r2SCAN+rVV10 predicts that YCl3·6H2O (P2/c, No. 13) has a K/G of 2.44, a longitudinal sound velocity vL of 4.48 km s⁻¹, a transverse elastic wave velocity vt of 2.31 km s⁻¹, a mean sound velocity vm of 2.58 km s⁻¹, a ΘD of 349 K and a minimum lattice thermal conductivity of 1.0 W/(m·K).
r2SCAN+rVV10 shifted to the HSE06 gap predicts that Bi2Ge2S5 (P-3m1, No. 164) has a refractive index extrapolated to infinite wavelength of 4.18, an optical dielectric constant of 17.4, a RI at 589 nm of 5.68, a long-wavelength Δn of 0.216, a birefringence at 589 nm of 0.971 and an optical absorption edge at 1 μm⁻¹ (direct transitions only) of 1.36 eV.